First-principles data

According to PBEsol, WRuNi2 in I4/mmm has a calculated band gap of 0.0 eV.
At the r2SCAN level, Pb2CrSbO6 in C2/m shows a mean electron mass of 0.56 m_e.